Calculated properties

With PBE, we obtain for WNi2Os3 (Pm) an E_form of 0.0 eV atom⁻¹. With r2SCAN+rVV10, we obtain for Li2PtAu (Fm-3m) an E_form of -0.5 eV atom⁻¹. With PBE, we obtain for CsLiPt (P4/nmm) an E_form of -0.2 eV atom⁻¹. With PBE, we obtain for scheelite-type NaIO4 (I41/a) an E_form of -0.6 eV atom⁻¹. When it is measured, the formation enthalpy is -429.28 kJ/mol, or -0.74153 eV/atom (298 K). Calculations on Li3Ru4Rh2Si3 (I4/mmm) with r²SCAN yield an E_form of -0.5 eV atom⁻¹. Calculations on La2HgBi4 (I-4m2) (no spin) with r²SCAN yield an E_form of -0.7 eV atom⁻¹. With r²SCAN, we obtain for rock-salt lanthanum antimonide (Fm-3m) (non-spin-polarized) an E_form of -1.5 eV atom⁻¹. Experiment gives LaSb (NaCl type, Fm-3m) a formation enthalpy of -70.8 kcal/mol. With r2SCAN0, we obtain for Rb2ThF6 (P-62m) an E_form of -4.0 eV atom⁻¹. With r²SCAN, we obtain for Ta3WC4 (Pm-3m) an E_form of -0.4 eV atom⁻¹. With r²SCAN, we obtain for Zr4AsTe3 (P-6m2) an E_form of -1.1 eV atom⁻¹. With r²SCAN, we obtain for Th2Pt2In (Cmmm) an E_form of -1.1 eV atom⁻¹. Calculations on PuAsTe (P4/nmm) with r2SCAN+rVV10 yield an E_form of -1.1 eV atom⁻¹.